Simulation summary

Task: estimate the RPBE//rev-vdW-DF2 result for the decomposition of surface-bound Al(C₂H₅)Cl₂ to surface-bound AlCl₂ and C₂H₅ on aluminum-terminated Ni₂Al₃(10-11) (remark: this method puts whole depositions too far uphill).
Answer: ΔE_r (each adsorbed species calculated separately) 0.18 eV